Simulation summary

At the MACE-MPA-0 (machine-learned potential) level, Ga2AlCo2 (P-3m1) (in the Co2AlSi2 lattice) shows an arithmetic mean of the Voigt and Reuss shear moduli of 76.91 GPa, a Hill Young's modulus EH of 206.9 GPa, an elastic stiffness c11 of 312.6 GPa, an elastic stiffness c12 of 159.9 GPa, an elastic stiffness c13 of 146.0 GPa and an elastic stiffness c33 of 504.7 GPa. According to hybrid DFT (HSE06), MnBeO2 (I-42d) (remark: not the ground state) has a V/N of 9.6 Å3/atom. At the DFT (PBEsol) level, Cd2CaP2 (P-3m1) (remark: without LO-TO splitting) shows a highest optical phonon frequency at Γ of 254 1/cm. At the DFT-LDA level, ordered Mg0.75Zn0.25O (Pmmm) ((100)-plane biaxial strain: -1%) shows a strain energy of 2.185 meV atom⁻¹ and an average in-plane stress (σxx + σyy)/2 (tensile > 0) of -3.854 GPa. At the rVV10 level, Zr3TiS4Se4 (P3m1) shows an average DOS within approximately ±0.4 eV of the Fermi level of 0.449 states/eV per atom, an arithmetic mean of the Voigt and Reuss shear moduli of 14.99 GPa, a Hill Young's modulus EH of 39.94 GPa, an elastic stiffness c11 of 118.4 GPa, an elastic stiffness c12 of 47.86 GPa and an elastic stiffness c13 of 16.14 GPa. According to HSE06+D3, La2GeCl2 (R-3m) (+0.8% biaxial strain in the (0001) plane) has a V/N of 31.5 Å3/atom. According to HISS, Ti2Sn (P63/mmc) (+1.5% uniaxial strain along [11-20]) has a strain energy of 2.592 meV atom⁻¹ and a uniaxial normal stress (compression negative) of 3.045 GPa. At the TASK level, Ca2GeS4 (P2_1/m) shows a conduction-band effective mass of 0.90 m_e. At the rVV10 level, RuF2Cl2 (Cmmm) (remark: not the ground state) shows a D_calc of 3.894 g/cm³, an average distance from each atom to its closest neighbor of 2.092 Å, a unit-cell parameter a of 6.892 Å, a b of 7.303 Å, a c-axis length of 3.558 Å and a ⟨d⟩ from the Cl site to its 2 NNs of 2.396 Å. According to hybrid DFT (HSE06), Fe2IrRh3Pt3 (Cm) (remark: not the ground state) has a net magnetic moment μ of 1.11 μB/atom. According to DFT (r2SCAN), ZrNi5 (C2/m) has a D_calc of 8.819 g/cm³, an average distance from each atom to its closest neighbor of 2.465 Å, a unit-cell parameter a of 8.077 Å, a b of 3.659 Å, a c-axis length of 5.161 Å and a cell angle beta (conventional cell) of 108.2 deg. At the DFT-LDA level, AlMo4Ti (C2/m) (uniaxial ε_[001] = +1.5%, ε⊥ = 0) shows an average DOS within approximately ±0.2 eV of the Fermi level of 0.837 states/eV per atom.